| Formula | Space group | System | Functional | Remark | Displacement angle θ from the c axis (defect B with the longer nearest-O distance) [degrees] |
|---|---|---|---|---|---|
| alpha-quartz SiO2 | P3221 | B on Si's site next to B on Si's site, charge -1, C1 symmetry, local vibrational mode: the 2nd highest of 3, shared by the defect's B and B, in a phonon gap | r²SCAN | may lie within the host's longitudinal optical band | 59 |